Within r²SCAN, Mg5Ag6Al in Immm is found to have a density of 6.249 g/cm³, a mean distance to the nearest neighbour of 2.792 Å, a lattice constant a of 4.634 Å, a lattice constant b of 6.530 Å, a lattice constant c of 13.97 Å and a mean distance from the Al site to its 14 nearest neighbours of 3.003 Å.
Within HSE12, half-Heusler TiPtGe in F-43m is found to have a theoretical band gap of 1.80 eV.
cubic Ag₄SbBi in F4̄3m was studied in r²SCAN, where its bulk modulus equals 81 GPa.
Pd5AuC2 in C2 was studied in BLYP, where its density of states within about 0.2 eV of the Fermi level equals 0.331 states/eV per atom.
Within GGA-PBEsol, orthorhombic Ti₅NbIr₆ in Immm is found to have a bulk modulus of 255 GPa.
Within r²SCAN, Ti2Co4Al3 in P-3m1 is found to have an elastic constant C13 of 73.29 GPa, an elastic constant C33 of 355.7 GPa, an elastic constant C44 of 76.46 GPa, a largest spin moment on one atom of 1.288 μB, a Poisson's ratio (Hill average) of 0.254 and a longitudinal speed of sound in a polycrystal of 6.670 km/s.
As6WO12 in R-3 was studied in PET-OMat-S (machine-learned potential), where its lowest optical phonon at the zone centre (negative if imaginary) equals 50.24 cm⁻¹.
orthorhombic WMo₃S₆Se₂ in Imm2 was studied in GFN1-xTB (tight binding) (remark: doubtful: it relaxed to a cell whose proportions differ from the given one's by over 8%), where its volume equals 18.0 Å³ per atom.
trigonal W₃S₂Se₂Te₂ in P3m1 (biaxially strained by -1% in the (0001) plane) was studied in r²SCAN+D3(BJ) (remark: doubtful: the gap is so narrow that the bands may be crossed or inverted), where its theoretical band gap equals 0.03 eV.
Within vdW-DF, 6H-zinc sulphide (biaxially strained by +2% in the (101̄0) plane) is found to have an energy relative to the unstrained cell of 5.675 meV/atom and a mean in-plane stress, positive in tension of 2.031 GPa.
Within PET-OMat-S (machine-learned potential), orthorhombic Nb₃V₅Ni in Imm2 is found to have a volume of 14.8 Å³ per atom.
Within r²SCAN, tetragonal AgCu₂GaTe₄ in I4̄2m is found to have an energy of formation of -0.20 eV per atom.
rhombohedral NbNi₂Si₃ in R3m was studied in r²SCAN, where its density of states within about 0.2 eV of the Fermi level equals 0.430 states/eV per atom.
trigonal Ba₃Mg₂Cu₂As₄ in P3̄m1 (+1% [112̄0] uniaxial strain) was studied in GGA-PBEsol, where its theoretical smallest direct gap equals 0.533 eV.
monoclinic C₇H₄BrNS in P2₁ (external pressure of 3 GPa) was studied in evGW0@r²SCAN, where its theoretical smallest direct gap equals 4.237 eV.
Within MACE-MPA-0 (machine-learned potential), Mn6RuPd in Pm-3 (remark: not the ground state) is found to have a volume of 12.8 Å³ per atom.
Within r²SCAN, orthorhombic Au₆InSn in Fmmm is found to have a volume of 19.2 Å³ per atom.
Within GFN1-xTB (tight binding), Al6NAs5 in R3 is found to have a bulk modulus of 53 GPa.
tetragonal ZrFe₂In in P4/mmm was studied in LDA, where its volume equals 14.3 Å³ per atom.
tetragonal lanthanum copper oxyselenide (LaCuOSe) in P4/nmm was studied in rev-vdW-DF2, where its hole mass (harmonic mean over directions) equals 0.598 m_e. Measurements on LaCuOSe (P4/nmm) find a hole mass of 1.6 m_e (1.7e+21 carriers per cm³, 298 K, Mg-doped, degenerate p-type, epitaxial film, free-carrier absorption).
Within GGA-PBEsol, monoclinic ordered Sn₀.₂₅Si₀.₇₅O₂ in C2 (biaxially strained by +4.5% in the (001) plane) (remark: doubtful: the cells may differ in a second way, such as a distortion that only some of them made, so their differences needn't come from the stated change) is found to have a lowest optical phonon at the zone centre (negative if imaginary) of 37.37 cm⁻¹.
Within r²SCAN, InGaSSe2 in P3m1 (remark: doubtful: it includes the strain energy of another functional's geometry) is found to have an energy of formation of -0.57 eV per atom.
monoclinic HfZrTiN₃ in P2₁/m was studied in r²SCAN, where its volume equals 11.1 Å³ per atom.
hexagonal Sc₂N in P6₃mc was studied in rSCAN, where its density of states within about 0.2 eV of the Fermi level equals 0.703 states/eV per atom.